Ga4InAs2Sb3 (I-4m2), (100)-oriented surface, 4.3 Å film
functional: HISS
ionization energy: 5.19 eV